Simulation summary

Compound  Symmetry  measured  Functional  Formation energy from the elements [eV per atom]
anhydrite (calcium sulfate)  Cmcm  formation enthalpy -1434.1 kJ/mol (orthorhombic, 298 K)  MACE-MPA-0 (machine-learned potential)  -2.38